Computed values

compound & symmetry & functional & formation energy [eV/atom] \\
\hline
KAuI4O12 & P1, #1 & r2SCAN+rVV10 & -0.5 \\
PbGe2O5 & C2/c, #15 & r²SCAN & -1.7 \\